First-principles data

Compound & Space group & Case & Theory & Remark & Maximum zone-center phonon frequency (no LO-TO splitting) [cm^-1] \\
\hline
CSiSn$_6$ & P3m1 & +1.5% biaxial strain in the (0001) plane & PET-OMat-S (machine-learned potential) & without LO-TO splitting & 494 \\
Au$_2$BrCs$_3$ & Immm & at 2 GPa & GGA-PBEsol & without LO-TO splitting & 108 \\
γ′-Ni$_3$Ti & - & - & GAM & without LO-TO splitting & 288 \\
CGeMoSn & P-4m2 & - & r²SCAN & without LO-TO splitting & 589 \\
PtRhRuW & Pmmm & - & GGA-PBEsol & without LO-TO splitting & 211 \\
AlLaPd$_2$ & R-3m & - & optB88-vdW & without LO-TO splitting & 277 \\
BaIn5 & P6/mmm & - & GGA-PBEsol & without LO-TO splitting & 131 \\
Hf$_2$MoNi & P4/mmm & on the lattice of Hf2MoPd & HSE & doubtful: differences from other cells or methods may come from unequal k-meshes, smearings or other settings; without LO-TO splitting & 195 \\
Ca$_3$GaZn$_2$ & P4/mmm & +0.5% biaxial strain in the (100) plane & r²SCAN & without LO-TO splitting & 178 \\
ordered Ga$_{0.25}$Sc$_{0.25}$In$_{0.5}$N & Cm & +2% biaxial strain in the (100) plane & MACE-MPA-0 (machine-learned potential) & without LO-TO splitting & 533 \\
B2 CoGa & Pm-3m & -1% uniaxial strain along [001] & PET-OMAD-S (machine-learned potential) & without LO-TO splitting & 239 \\
ordered AlP$_{0.25}$Sb$_{0.75}$ & I-42m & on the lattice of Al4AsSb3 & r²SCAN & without LO-TO splitting & 372 \\
Ag$_2$Cl$_6$CsY & R-3 & - & SevenNet-l3i5 (machine-learned potential) & without LO-TO splitting & 242 \\
LiLa2O3H & Immm & - & r²SCAN & without LO-TO splitting & 1348 \\
AlBeGaTe$_4$ & I-4 & +1.6% biaxial strain in the (001) plane, other dimensions held & PET-MAD-S 1.6+D3(BJ) (machine-learned potential) & without LO-TO splitting & 432 \\
BaCu$_2$Se$_2$SiTe$_2$ & C2 & - & PET-MAD-S 1.6 (machine-learned potential) & without LO-TO splitting & 408 \\
BaCuZnIn & R3m & - & PET-OMAD-S (machine-learned potential) & without LO-TO splitting & 175 \\
W2MoS6 & Cm & -1.2% biaxial strain in the (001) plane & r2SCAN+D3(BJ) & without LO-TO splitting & 458 \\
half-Heusler BiHfIr & F-43m & - & r²SCAN & without LO-TO splitting & 157 \\
BiLaO$_6$Ti & P312 & - & r²SCAN & without LO-TO splitting & 643 \\
GeTe$_2$ & P-3m1 & - & SevenNet-l3i5 (machine-learned potential) & without LO-TO splitting & 150 \\
Ir4P4Te3S & R3 & +1.5% biaxial strain in the (0001) plane & GGA-PBEsol & without LO-TO splitting & 394 \\
Pd9AlIn2 & Immm & +0.8% biaxial strain in the (001) plane & PET-MAD-S 1.6 (machine-learned potential) & without LO-TO splitting & 231 \\
CClO$_2$Pb & C2/m & - & r²SCAN & without LO-TO splitting & 1650 \\